Calculated properties

[DFT-PBE] TmB3O6 [R3]: theoretical density = 6.07 g/cm^3
[DFT (r2SCAN)] NaLuCr2O8 [I-4]: V/N = 11.6 Å3/atom
[PBEsol, harmonic] BaAgO2Cl [Fmmm]: PBEsol frequency of the lowest zone-center optical mode (imaginary given as negative) = 33 cm⁻¹, GGA-PBEsol frequency of the top Gamma-point phonon excluding the LO shift = 603 cm⁻¹, PBEsol frequency of the softest cell-doubling mode (negative values denote imaginary modes) = 17 cm⁻¹, most negative phonon frequency (PBEsol, 0 if no imaginary modes) = 0 cm⁻¹, PBEsol highest phonon frequency ω_max = 637 cm⁻¹, mean vibrational frequency calculated with the PBEsol functional = 243 cm⁻¹
[DFT (r2SCAN)] YbCdSi [P63/mmc]: shear elastic modulus = 37 GPa, Young's modulus = 91 GPa